Computed values

orthorhombic Hf0.5Zr0.5O2 capacitor with W(001) electrodes and 6.0 excess oxygen atoms per nm², Hf atom (bonded to 6 O at 2.01 to 2.15 Å; 3.1 Å into the orthorhombic Hf0.5Zr0.5O2 from the electrode's outer plane that the polarization points away from) in a stack by r2SCAN ΔSCF (remark: atoms' shifts narrowly missed their lab check; one small model of the interface; the stack has a lower, rebuilt form; the oxide's binding energies are probably too high) -> difference of the Hf 4f binding energy from that of gaseous HfF4 (the solid's counted from the Fermi level, and the gas's from the vacuum level) -8.59 eV
amorphous HfO2 film with TiN(001) top and bottom electrodes and 5.2 × 10¹⁴ cm⁻² of extra oxygen, Hf atom (bonded to 7 O at 2.02 to 2.32 Å; 3.1 Å from the defect's centre; 3.1 Å into the amorphous HfO2 from the electrode's outer plane) at Al on N's site (0.7 Å outside the electrode's outer plane) in a stack by PBEsol ΔSCF on r2SCAN geometries (remark: atoms' shifts narrowly missed their lab check; one small model of the interface; the stack has a lower, rebuilt form; includes a wider rearrangement of the stack; atoms move off their sites; the oxide's binding energies are probably too high) -> difference of the Hf 4f binding energy from that of gaseous HfF4 (the solid's counted from the Fermi level, and the gas's from the vacuum level) -8.64 eV